LAK run on PbNiC2O6 (#166) (remark: doubtful) finished: effective mass of electrons = 1.89 m₀